Computed values

| Formula | System | Method | IP [eV] |
|---|---|---|---|
| brucite-type CdH2O2 | 2D sheet, 1 layer | rev-vdW-DF2 | 4.63 |